At the r2SCAN level, Ca7Ce8Re8MnH48 (F-43m) shows a maximum on-site magnetic moment of 4.45 μB, a net magnetization of 0.01 T and an energy by which FM order is favored over the best competing order of -1 meV per magnetic atom.
At the PBEsol level, B₂MoNb₂ (P4/mbm) shows an atomic volume of 12 Å3/atom.
According to r2SCAN+rVV10, Pt₂RbSe₃ (R3̄m) has a magnetization M of 0.0 μB per atom.
According to r2SCAN+rVV10, AsLaSe₄ (001) (P1̄) has an EA (semi-local DFT) of 5.38 eV and an ionization potential (semilocal DFT) of 5.97 eV.
According to r2SCAN, C₈Hf₇Ta (Fm3̄m) has a volumetric mass density of 12.90 g/cm³, a ΔE vs. competing phases of -1 meV/atom, a cohesive energy of the solid of 8.15 eV atom⁻¹ and a DOS at the Fermi level of 0.14 per eV per atom.
At the r2SCAN level, Cs2SrF4 (I4/mmm) shows a bulk modulus of 34 GPa.
At the r2SCAN+rVV10 level, Mg7TeBr12 (R-3) shows a ΔE_f of -1.6 eV atom⁻¹.
According to RPA on RPBE's orbitals, for r2SCAN+rVV10's lowest face, LuPt2Cu3 (R3m) has a surface energy γ (RPA) of 1.75 J/m².
According to r2SCAN, KMo₃Se₃ (213̄0) (P6₃/m) has a surface formation energy of 0.2 J/m².
At the the study of a defect (r2SCAN+rVV10, against HSE06's band edges) level, substitutional Be on the Al site in Al₂BiP (I4̄2d) shows a formation energy of the defect with the Fermi level at mid-gap, under growth conditions that favour it of 0.66 eV.
According to PBEsol, orthorhombic C₃Cr₇ (111) (spin polarisation off) has a vacuum work function of 4.4 eV.
At the r2SCAN+rVV10 level, Hg₅Se (C2/m) shows a modulus of rigidity of 7 GPa and a Young's modulus of elasticity of 20 GPa.